Simulation summary

Compound  Space group  Case  Method  Remark  Result
O interstitial near the amorphous ZrO2/amorphous Al2O3 interface  -  4.4 Å into amorphous ZrO2 from interface 2, bonded to 2 O + 1 Zr at charge +2 and to 3 Zr at charge -2  HSE06  one site in one model; the defect moves or rebonds away from this site; its depth differs with its charge  net spin moment of the cell at charge -2 0.00 μ_B; shortest bond length of the O atom, to Zr, charge state -2 2.033 Å; IAO-based partial atomic charge on O at total charge -2 -0.77 e
amorphous In-Ga-Zn oxide (In:Ga:Zn = 3:2:1)  -  In atom (bonded to 5 O and 1 H; to 6 O without the defect; 1.86 Å from the defect) at interstitial H (charge -1; as H on metal; nearest metals Zn at 1.6 Å, In at 1.9 Å, In at 2.8 Å, Ga at 3.1 Å and In at 3.4 Å)  r²SCAN  such values missed their lab check, which had only other elements; a learned potential made the glass; usually not the lowest form at this charge; includes a lasting rearrangement of the glass  ¹¹⁵In quadrupolar coupling constant C_Q 240 MHz; quadrupole asymmetry parameter η 0.56
amorphous In-Ga-Zn oxide (In:Ga:Zn = 3:1:1)  -  O atom (bonded to 3 In and 1 Zn; 3.24 Å from the defect) at interstitial H (charge -1; as a hydroxyl; nearest metals Zn at 2.5 Å, Ga at 2.7 Å, In at 2.7 Å, Zn at 2.7 Å and In at 2.9 Å)  LAK on r2SCAN geometries  such values missed their lab check; a learned potential made the glass; it may ionize in a larger cell; metals trap two of the electrons, and in HSE06 such forms are almost never as stable as charge +1  C_Q(¹⁷O) -3.29 MHz
CH3C(CH3)NH/HfN(100) with mixed Hf/N termination  -  -  RPBE//rev-vdW-DF2  the same calculation in rev-vdW-DF2 missed its lab check on binding energies  harmonic Gibbs free energy of adsorption at 10 Pa and 200 °C 0.46 eV; harmonic Gibbs free energy of adsorption at 10 Pa and 300 °C 0.74 eV; harmonic Gibbs free energy of adsorption at 10 Pa and 400 °C 1.02 eV
surface step SiH3CH3* → SiH2CH3* + H* on the Ni termination of δ-Ni2Si(100) (cell axes b < a < c) covered beforehand with 2.9 PF3 per nm²  -  cell cross-section 1.05 nm^2  rev-vdW-DF2  not checked against measurements; it may split as it lands; the layer rearranges into a higher form than its reference, and a lower one may exist  ΔE of reaction with adsorbates at infinite separation -0.45 eV
interstitial H close to the interface of Al2O3 on the In-terminated (001) surface of InAs  -  2.1 Å into the InAs from interface 2, the lower cation-terminated (001) face of InAs against Al2O3, bonded to 1 As at charge +1, bonded to 1 In at charge -1  HISS  one site in one model; one charge is only metastable; includes a wider rearrangement of the stack; not converged with the cell's size; the same calculation in HSE06 missed its lab check  Fermi level position above the InAs VBM where the stable charge state changes between +1 and -1 0.81 eV
β-Si3N4  P63/m  Al on Si's site next to Si on N's site, on the N site with 3 Si neighbours at a mean 1.73 Å, net spin 0 μB at charge +2 and 1 μB at charge +1  DD-r2SCAN  it has rearranged away from the named sites; one charge is never the lowest (negative U)  (2+/1+) CTL above the VBM 2.23 eV; (2+/1+) CTL below the CBM 4.72 eV
a-HfO2 with OH at 6.7 per nm², then bromine-substituted (Br for OH, 0.8 per nm²)  -  recoil ejection of HfBr from the surface, single trajectory, 15.79 eV kick to the whole HfBr group along the outward normal (6 Hf-O surface bonds, Hf 2.37 Å below the topmost atom), 1.19 nm² cell at 0 K, fragment taken as the kicked atoms with the ligands they carried, less any lost on the way  r2SCAN molecular dynamics  may be off, as the trajectory didn't conserve energy well; a learned potential made the glass  vertical rise of the escaping fragment at 150.11 fs 3.51 Å; vertical rise of the escaping fragment at 184.43 fs 4.01 Å; vertical rise of the escaping fragment at 214.43 fs 4.51 Å; vertical rise of the escaping fragment at 243.85 fs 5.01 Å; vertical rise of the escaping fragment at 274.93 fs 5.52 Å
bare W(110)  -  band of the bend of CH bonded to two C and W (mixed with the C-C stretch of CH bonded to two C and W; the 4th highest in wavenumber of 7 such; 2 modes per cell) at the reacting site after the step aniline → NHPh* + H* (aniline dissociates at a bond to H), 1.1 nm² cell  r2SCAN+rVV10  the product may have lower forms  participation of the named motion in the band 51 %
H-terminated Si(100)-(2×1) (one H per dimer atom)  -  O atom (in C5H12CuNO; bonded to C and Cu) of the adsorbed product of the step Si-H* + Cu(dmap)2 → Si-Cu(dmap)* + Hdmap (dmap = 1-dimethylamino-2-propoxo), coverage = 0.85/nm2  r2SCAN ΔSCF on r2SCAN+rVV10 geometries  not checked against measurements; the product may have lower forms  oxygen 1s core-electron binding energy shift (ΔCEBE) from O bonded to 2 H in gaseous H2O -5.68 eV; O 1s BE shift, initial-state part (reference: O bonded to 2 H in gas-phase H2O) -1.39 eV; O 1s BE shift due to final-state effects, referenced to O with 2 bonded H neighbors in H2O vapor -4.29 eV
clean Au(111)  -  ordered monolayer of the alkyne C8H6 (R-C≡CH → RCC* + ½ H2, R = phenyl), grafting density 3.92 molecules/nm², 2 per simulation cell  BEEF-vdW on rev-vdW-DF2 geometries  this kind of calculation missed its lab check; such changes were mostly too negative; without the herringbone reconstruction  work function change upon coating -1.62 eV
monoclinic zirconia  -  Hf–F defect pair (Hf_Zr–F_i), in the q = -1 charge state  r²SCAN  such values missed their lab check  initial-state chemical shift of the oxygen 1s binding energy for one atom 3.3 Å from the centre of the defect, referenced to the perfect lattice -0.35 eV; O 1s binding energy shift from the defect-free crystal in the initial-state approximation, for one atom 3.5 Å from the defect centre (lower value of 2 site types at this distance) -0.48 eV; O 1s BE shift vs. defect-free bulk in the initial-state approximation (single atom 3.5 Å from the defect centre, higher-valued of 2 environments at this distance) -0.11 eV; initial-state chemical shift of the oxygen 1s binding energy for one atom 3.9 Å from the centre of the defect, referenced to the perfect lattice -0.12 eV; initial-state chemical shift of the oxygen 1s binding energy for one atom 4.0 Å from the centre of the defect, referenced to the perfect lattice -0.33 eV; initial-state chemical shift of the oxygen 1s binding energy for one atom 4.9 Å from the centre of the defect, referenced to the perfect lattice -0.24 eV
SiO2 film on Si3N4  -  Si atom (bonded to 3 O at 1.63 to 1.65 Å and 1 N at 1.71 Å; 0.0 Å from the defect's centre; 1.0 Å into the amorphous Si3N4 from the interface) at a regular Si atom (as a self-trapping site) (charge -2; 1.0 Å into the amorphous Si3N4 from the interface) in a stack  r2SCAN ΔSCF on HSE06 geometries  atoms' shifts narrowly missed their lab check; one small model of the interface; a lower structure may be missing; the frozen core made Si's shifts 12% too large in test molecules  Si 2p core-level shift (CLS) referenced to the same atom in the defect-free cell -1.26 eV
diffusion of Hf along the coincidence interface between Cu(111) and N-terminated TiN(111)  -  surface cell ratio 4:3, misorientation 30°, ε1 = -2.4% and ε2 = -2.4% in TiN  r²SCAN  this method missed its lab check; an idealized interface  segregation energy relative to the most stable site in bulk Cu (negative = favourable) -2.79 eV
Ga vacancy near the interface of SiO2 on the polar faces of Al0.25Ga0.75N  -  d = 5.8 Å from interface 1 on the Al0.25Ga0.75N side, metal-polar Al0.25Ga0.75N (0001) contacting SiO2, 4×N coordination  HSE06  one site in one model; a broken-symmetry spin state; this method missed its lab check  position of the vertical 0 → -1 level above the top of the valence band of Al0.25Ga0.75N 1.71 eV; E_rel (q: 0 → -1, after the vertical transition) 0.65 eV; position of the vertical -1 → 0 level above the top of the valence band of Al0.25Ga0.75N 0.39 eV; E_rel (q: -1 → 0, after the vertical transition) 0.68 eV; mass-weighted distortion ΔQ (0/-1) 2.3 amu^½ Å
ZrN(100) slab, initially bare, with O surface coverage of 2.4 atoms per square nanometre  -  reaction 1/2 O2(g) → O(surface), 0.84 nm^2 surface supercell  RPBE//r2SCAN+rVV10  not checked against measurements; a rebuilt layer, which a real surface needn't reach  average ΔE of reaction over the coverage range from zero to the present coverage -3.08 eV; mean differential reaction energy over the coverage step from 1.2 per nm² to this coverage -2.95 eV